DFT results

When the reaction Ta(CH3)3Cl2* → Ta(CH3)2Cl2* + CH3* on Al-terminated Al3Ta(110) precovered with 17.2 Al per nm² (1.4 nm² cell) is calculated with r2SCAN+rVV10//rev-vdW-DF2 (remark: the same calculation in rev-vdW-DF2 missed its lab check on clean surfaces' barriers; DFT didn't follow the whole path), the activation energy from the adsorbed reactant is 0.77 eV and the apparent activation barrier, referenced to the gas-phase reactant is 0.29 eV.

We ran optB88-vdW//rev-vdW-DF2 on N(CH₃)₂* → CH₃NCH₂* + H* on N-precovered, Si-terminated Mo₃Si(110) (14.8 N/nm²) (A = 1.35 nm²) (remark: the same calculation in rev-vdW-DF2 missed its lab check on clean surfaces' barriers; the surface itself rearranges; the layer rearranges into a lower form than its reference; the layer has a lower arrangement that the search missed; counts from the reactant's rearranged layer; may include a further rebuilding of the surface) and found that its activation energy from the adsorbed reactant is 1.16 eV.

When the reaction Ni(CH2CHCH2)(Cp)* → Ni(CH2CHCH2)* + (Cp)* on Ni/Si-terminated NiSi(111) precovered with 1.9 (Cp) per nm² (A = 1.54 nm²) is calculated with rev-vdW-DF2 (remark: this method missed its lab check on clean surfaces' barriers; a lower path may have been missed), the activation energy from the adsorbed reactant is 0.81 eV and the apparent activation barrier, referenced to the gas-phase reactant is -1.17 eV.

When Al(N(CH₃)₂)2I* → Al(N(CH₃)₂)2* + I* on the Al/Cu-terminated η2-CuAl(001) surface (axis setting b < c < a) is calculated with rev-vdW-DF2 (remark: this method missed its lab check), the activation energy from the adsorbed reactant is 0.63 eV and the apparent activation barrier, referenced to the gas-phase reactant is -2.63 eV.

We ran optB88-vdW//rev-vdW-DF2 on the elementary step Mo(NH₃)Br* → MoBr* + NH₃* on the Mo/N termination of β-Mo₂N(001) (remark: the same calculation in rev-vdW-DF2 missed its lab check) and found that its activation energy from the adsorbed reactant is 0.57 eV.

When the surface reaction AlH(CH₃)₂I* → AlH(CH₃)₂* + I* over θ-CuAl₂(101) (Al/Cu termination) is calculated with RPBE//rev-vdW-DF2 (remark: a bond is so stretched that an adsorbate may be little more than its pieces; the barrier may be far too high, as the path may not begin at the reactant's lowest pose), the activation energy from the adsorbed reactant is 0.35 eV.

When the reaction Al(C2H5)(Cp)* → Al(Cp)* + C2H5* on Al-terminated NiAl(100) is calculated with r2SCAN+rVV10//rev-vdW-DF2 (remark: the same calculation in rev-vdW-DF2 missed its lab check; an adsorbate's ring lies on the surface, and has nearly left its metal), the activation energy from the adsorbed reactant is 0.49 eV.

When the elementary step ZrF₂* → ZrF* + F* on the Si-terminated ZrSi₂(021) surface, axes c < a < b is calculated with optB88-vdW//rev-vdW-DF2 (remark: the same calculation in rev-vdW-DF2 missed its lab check), the activation energy from the adsorbed reactant is 0.82 eV.

When the surface reaction Mo(cyclo[CCHCHCHCHCH])(ads) → Mo(ads) + cyclo[CCHCHCHCHCH](ads) on Mo₅Si₃(110) (Si termination) is calculated with optB88-vdW//rev-vdW-DF2 (remark: the same calculation in rev-vdW-DF2 missed its lab check; DFT didn't follow the whole path; the saddle is mainly another motion than the bond's breaking), the activation energy from the adsorbed reactant is 2.06 eV.

When the reaction Zr(CH3)Cp2Cl* → ZrCp2Cl* + CH3* on Al-terminated D023-ZrAl3(110) is calculated with r2SCAN+rVV10//rev-vdW-DF2 (remark: the same calculation in rev-vdW-DF2 missed its lab check; only an estimate, as no saddle converged), the activation energy from the adsorbed reactant is 0.61 eV.

We ran RPBE//rev-vdW-DF2 on MoO₂I₂* dissociation to MoOI₂* + O* on C₂H₅/Mo(110) with 3.6 C₂H₅ species/nm² (A = 1.12 nm²) (remark: the layer rearranges into a higher form than its reference, and a lower one may exist) and found that its activation energy from the adsorbed reactant is 0.58 eV, its apparent activation barrier, referenced to the gas-phase reactant is -1.97 eV and its change in apparent activation energy relative to the clean surface, both measured from the gas phase is 1.67 eV.

We ran RPBE//rev-vdW-DF2 on CCHCHCHCCHCHC* → CHCHCHC* + CCHCHC* on Rh(111) precovered with 6.0 O atoms/nm² (A = 1.01 nm²) (remark: the layer rearranges into a higher form than its reference, and a lower one may exist) and found that its activation energy from the adsorbed reactant is 1.10 eV.

We ran RPBE//rev-vdW-DF2 on H loss from cyclo[C(CC)CHCHCHCH]* to the surface, giving cyclo[C(CC)CCHCHCH]* + H*, on Al/Ru-terminated RuAl(110) and found that its activation energy from the adsorbed reactant is 0.54 eV.

We ran rev-vdW-DF2 on the elementary step Ti(C₆H₆)* → Ti* + C₆H₆* on the Si/Ti-terminated Ti₅Si₃(0001) slab (remark: this method missed its lab check; the program warned about an electronic state) and found that its activation energy from the adsorbed reactant is 0.92 eV.

When the decomposition of surface-bound HCOOH to surface-bound CHOH and O on Ir(211) with 12.8 coadsorbed F atoms per nm² (A = 1.09 nm²) is calculated with optB88-vdW//rev-vdW-DF2 (remark: the same calculation in rev-vdW-DF2 missed its lab check on clean surfaces' barriers; the layer rearranges into a higher form than its reference, and a lower one may exist; the barrier may be too low, as DFT didn't follow the whole path), the activation energy from the adsorbed reactant is 2.44 eV, the Ea of the reverse step, with the products adsorbed apart as the reference is 1.84 eV, the apparent activation barrier, referenced to the gas-phase reactant is 1.26 eV and the change in apparent activation energy relative to the clean surface, both measured from the gas phase is 1.73 eV.

We ran rev-vdW-DF2 on the reaction Hf(CpH)* → Hf* + CpH* on Hf/N-terminated HfN(100) (remark: this method missed its lab check; DFT didn't follow the whole path) and found that its activation energy from the adsorbed reactant is 2.28 eV.